{"formula": "transition state of the gas-phase reaction MoH2Cp2 + HOSiH2OSiH2OH → MoH(OSiH2OSiH2OH)Cp2 + H2", "case": "singlet path; path: direct proton transfer from the second OH; second reactant: a molecular model of a pair of neighbouring silanols; surface modeled: silica", "xc": "ωB97X-D3(BJ)", "Mo-O distance (forming bond) [angstrom]": 4.12, "MBO of the forming Mo–O bond": 0.00, "forming-bond distance r(H–H) [angstrom]": 0.80, "MBO of the forming H–H bond": 0.77, "H-O distance (forming bond) [angstrom]": 1.78, "MBO of the forming H–O bond": 0.11}
{"formula": "gas-phase insertion pathway from CoCl₂ + SiF₂ to Co(SiClF₂)Cl", "xc": "transition-state theory with Eckart tunneling on ωB97M-V//ωB97X-D3(BJ)", "remark": "this method missed its lab check on rates; in ωB97M-V at 300 °C it's limited by collisions, so only an upper bound; overstated, as the saddle lies below the reactants; may be far slower at low pressure", "log10 of the ratio of reaction rate to collision rate at 100 °C in the high-pressure limit": 0.0, "log10 of the ratio of reaction rate to collision rate at 200 °C in the high-pressure limit": 0.0, "log10 of the ratio of reaction rate to collision rate at 300 °C in the high-pressure limit": 0.0, "log10 of the ratio of reaction rate to collision rate at 400 °C in the high-pressure limit": -0.1}
{"formula": "otherwise clean GaAs(110)", "case": "reaction C(CH3)3* → H* + CH2C(CH3)2(g) (β-hydride elimination; the group's β H atom goes to the Ga atom that bore the alkyl) at two bonded surface atoms (Ga-C(CH3)3 and bare As), 1.35 nm² cell", "xc": "r2SCAN+rVV10", "remark": "the saddle covers only a later part of the step; the surface rearranged as it relaxed", "ZPVE correction to the activation barrier [eV]": -0.21}
{"formula": "alpha-Al2O3", "sg": "R-3c", "case": "Bi on Al's site, net spin 0 μB at charge +2 and 1 μB at charge +1", "xc": "r²SCAN", "remark": "such energies were too low in their lab check", "vertical emission energy for radiative capture of an electron by the defect in charge state +2 [eV]": 4.04, "vertical photoionization energy for electron emission from charge state +1 [eV]": 6.68, "vertical emission energy for radiative capture of a hole by the defect in charge state +1 [eV]": 0.47, "Franck-Condon photoionization energy for hole release from charge +2 [eV]": 3.11}
{"formula": "V_N defect in the interface region of Al₂SiO₅ on GaN(0001)", "case": "6.1 Å into the GaN from interface 2, the N face, (000-1), of GaN against Al2SiO5, at a site bonded to 4 Ga, Fermi level at the VBM of GaN, against N2 molecules", "xc": "HSE06", "remark": "one site in one model; not checked against measurements", "defect formation energy E_f for q = +2 [eV]": 0.01, "defect formation energy E_f for q = +1 [eV]": 0.77, "defect formation energy E_f for q = 0 [eV]": 4.16, "defect formation energy E_f for q = -1 [eV]": 7.37}
{"formula": "Au_4 on hydroxylated m-HfO₂(1̄11) (2.3 terminal and 2.3 bridging OH groups per nm²)", "case": "most stable structure located, not reacted with the substrate", "xc": "rev-vdW-DF2", "remark": "the same calculation in r2SCAN+rVV10 missed its lab check", "average adatom–adatom binding energy per atom of the cluster, isolated-adatom reference (positive = attractive) [eV]": 1.37, "detachment energy of one atom to an isolated adatom [eV]": 2.38, "energy per atom relative to the bulk metal [eV]": 1.03, "average binding energy per atom of the supported cluster, free-atom reference (positive = bound) [eV]": 2.34, "energy required to break up into separate 2- and 2-atom clusters on the surface [eV]": 0.59}
{"formula": "Al₀.₂₅Ga₀.₇₅N coherently grown on (0001)-oriented GaN", "case": "Ga atom (bonded to 3 N at 1.88 Å; 2.0 Å from the defect's centre; 6.0 Å into the GaN from the interface at the N face (000-1) of GaN) at interstitial H (charge +1; 5.0 Å into the GaN from the interface at the Ga face (0001) of GaN) in a stack", "xc": "r2SCAN ΔSCF on HSE06 geometries", "remark": "atoms' shifts narrowly missed their lab check; one small model of the interface; the alloy is an ordered stand-in", "Ga 2p CLS vs. the mean BE in the defect-free GaN interior [eV]": 1.10}
{"formula": "a regular Si-Si bond with added Cl near the interface of SiO2 on Si(001) (model 3)", "case": "1.6 Å into the Si from interface 1", "xc": "HSE06", "remark": "one site in one model; the passivant doesn't stay bonded at the defect; the defect moves or rebonds away from this site", "total spin magnetisation in charge state +1 [μ_B]": 0.00, "Cl–Si bond length, the shortest bond of the Cl atom, in charge state +1 [angstrom]": 2.086, "IAO atomic charge of Cl for the defect in charge state +1 [e]": -0.15}
{"formula": "β-Si₃N₄ (0001) slab with 6.0 surface NH₂ and 6.0 surface NH per square nanometer", "case": "etch step (*N)2Si(OH)2 + H3PO4(g) → (*N)Si(OH)2(OPO(OH)2)···*NH (H3PO4 adding across the Si-N back bond; once the site has reacted with 1 H2O; the site also has a dative bond to *NH2), cell area 1.50 nm²", "xc": "r2SCAN+rVV10", "remark": "not checked against measurements", "E(product) − E(separated reactants) [eV]": -0.76}
{"formula": "corundum-type gallium oxide", "case": "P_O, defect charge +5, off-center P resembling an interstitial next to a vacancy, scattering by free carriers excluded, 1e20 defects per cm³", "xc": "r2SCAN + T-matrix and Boltzmann transport", "remark": "this method missed its lab check on dopants that give free carriers; the defect's scattering is probably a little low", "κ_lat perpendicular to c at room temperature [W m⁻¹ K⁻¹]": 9.77, "lattice contribution to the thermal conductivity in the c direction at room temperature [W m⁻¹ K⁻¹]": 10.9}
{"formula": "transition state of the gas-phase abstraction Ti(N(CH3)2)2Cl2 + CH3 → Ti(CH3NCH2)(N(CH3)2)Cl2 + CH4", "case": "reaction path with 2S+1 = 2", "xc": "ωB97X-D3(BJ)", "absolute value of the imaginary frequency [cm⁻¹]": 1588, "net charge of the first reactant fragment from Hirshfeld population analysis [e]": 0.02, "spin density summed over the first reactant's atoms": 0.44}
{"formula": "diffusion of the pair of substitutional S and a vacancy on Ru sites along the coincidence interface of RuAl(110) with Ta-terminated WC-type TaN(0001)", "case": "coincidence-site match of 6:10 surface cells, θ = 24.7°, TaN strain 1.6%, -0.5%", "xc": "RPBE", "remark": "the same calculation in r2SCAN missed its lab check; an idealized interface; the defect's lowest form includes an antisite, and might come apart", "defect formation energy at the boundary minus that of the same defect in bulk RuAl [eV]": -1.01}